We ran r2SCAN + Kubo-Greenwood on PBEsol geometries on randomly placed B atoms on Al sites in NiAl (space group Pm-3m) (2.8 per 100 lattice sites, or 6% of the Al sites, atoms at rest, averaged over directions) (remark: many defects may have changed form on relaxing) and found that its residual resistivity is 15.1 μΩ cm and its residual resistivity per defect concentration is 5.3 μΩ cm per % of sites.

We ran LDA + Kubo-Greenwood on PBEsol geometries on randomly distributed substitutional Ta on Al sites in ruthenium aluminide (space group Pm$\bar{3}$m) (mean over directions with stationary atoms, defect-to-lattice-site ratio 2.8:100, or 6% of the aluminum positions) and found that its residual resistivity is 11.5 μΩ cm and its residual resistivity per defect concentration is 4.1 μΩ cm per % of sites.